Within vdW-DF-cx, CsCl-type AuMg is found to have a bulk modulus of 94 GPa.
Within PET-OMat-S+D3(BJ) (machine-learned potential), InN$_6$Sc$_2$Y$_3$ (P3m1, no. 156) is found to have a bulk modulus of 172 GPa.